Simulation summary

Q: What does r²SCAN give for the (010) surface of La3Rh4Ga2Si2 (Immm) (ending in La3Rh4Ga2Si2 over La3Rh4Ga2Si2)?
A: The vacuum work function is 3.56 eV.